O vacancy with one H inside, in amorphous InHfO (cation ratio In:Hf = 5:1) / HSE06 (relaxed in HSE06) (remark: a learned potential made the glass; not checked against measurements; the RPA puts such levels lower in energy; leaves out sites that trap nothing; some of its traps are shallow in r2SCAN, and may ionise in a larger cell) / SD of the (+1/-1) CTL over sites, with any downhill hop taken in both charge states: 0.38 eV
monoclinic P21/c Hf0.5Zr0.5O2 co-doped with La (6.25%) and W (3.12%) on the cation sublattice, fully relaxed, single Zr15Hf14La2WO64 SQS / r2SCAN+rVV10 / mean static dielectric constant at fixed strain: 20.2 / lowest principal clamped static permittivity ε^S: 16.2 / intermediate principal value of the clamped static dielectric tensor: 21.2 / largest principal static relative permittivity ε^S: 23.1
bilayer of H-WSeTe (Se-W-Te from the bottom) on H-WSeTe (Te-W-Se from the bottom) with its upper layer shifted 1/6 of the cell's long diagonal from AbA AcA stacking, sites lettered from the bottom, anions in capitals, AbA BaB is at 1/3 / r2SCAN+rVV10 (remark: not checked against measurements) / stacking energy relative to AbA BaB: 50.18 meV per unit cell / vertical separation between the closest atomic planes of neighboring layers: 3.566 Å
cubic In2O3, N_{O}–Ti_{In} center, charge 0, C1 symmetry, local vibrational mode: the 2nd highest of 3, mostly of atoms other than the defect's N, in a phonon gap / DFT (r2SCAN) (remark: the structure may be metastable in r2SCAN) / KE(defect N)/KE(mode): 0.02
H12Si108 model of a-Si:H with 10% H, reaction Si-H + NH3 → Si-NH2 + H2 of one molecule with one Si-H bond, one 1.51 Å Si–H bond chosen for a low-energy product, attacked Si bonded to 1 H and 3 Si, leaving H bonded to 1 Si / transition-state theory on r2SCAN+rVV10 (remark: not checked against measurements; a learned potential made the glass; some cells of the glass have a lower form; may be several orders of magnitude too high; the highest of 2 saddles; no tunnelling or back reaction) / log10 of the reaction rate per bond in s⁻¹ at 25 °C, in equilibrium with the gas at 1 bar: -6.8
corundum (Al2O3), Cd_{Al} center, defect charge of -1 / r2SCAN + T-matrix (remark: not checked against measurements; the defect's scattering is probably a little low; a charged defect's resonance can depend on the cell's size) / lowest resonant phonon-scattering frequency, sharp or broad, from the scattering phase shifts: 3.4 THz
the gas-phase dissociation HfCl4(CO) → HfCl3(CO) + Cl / CCSD(T)//ωB97X-D3(BJ) (remark: not checked against measurements) / energy required to break the bond at T = 0 K: 4.78 eV
bare Pt(111), ordered monolayer of the phosphonic acid C6H6F9O3P (R-PO(OH)2 → RPO3H* + ½ H2, R = 1H,1H,2H,2H-perfluorohexyl), 2.5 molecules per nm², 1 per cell / rev-vdW-DF2 (remark: this kind of calculation missed its lab check; such changes were mostly too negative) / work function difference (coated minus uncoated): -0.23 eV
gas-phase ligand exchange Ir(acac)(CO)2 + TiCl4 → IrCl(CO)2 + Ti(acac)Cl3, acac: acetylacetonate / PW6B95-D3(BJ)//ωB97X-D3(BJ) (remark: not checked against measurements) / enthalpy change of the reaction at 298 K: 53.3 kJ/mol
substitutional V on the Ta site in amorphous Ta40W35Si25, averaged over sites / DFT (r2SCAN) (remark: not checked against measurements; a learned potential made the glass; only 2 sites gave a value; sites were chosen for an easy hop of the host's atom) / binding energy to a neighboring Ta vacancy (positive = attractive): -0.21 eV / hopping barrier to a neighbouring vacant Ta site: 0.73 eV / activation energy of the vacancy hop relative to that of Ta itself (difference in barriers minus vacancy binding): 0.00 eV
CaF2 in Fm-3m, V_{F} center, total magnetic moment 1 μB for q = 0 and 0 μB for q = -1 / DFT (r2SCAN) / configuration coordinate displacement ΔQ for the 0/-1 transition: 1.98 amu^½ Å / ΔR_max between charge states 0 and -1: 0.12 Å
an O vacancy in amorphous In-Ga-Zn oxide (In:Ga:Zn = 1:2:1), mean over sites / HSE06 (relaxed in HSE06) + transition-state theory with r2SCAN prefactors (remark: a learned potential made the glass; not checked against measurements) / log10(rate/s⁻¹) at T = 100 °C, vacancy migration by the lowest-barrier single hop, charge +2: 4.8